{"formula": "VGe", "sg": "P213", "xc": "HSE12", "density of states within about 0.2 eV of the Fermi level [states/eV per atom]": 0.268}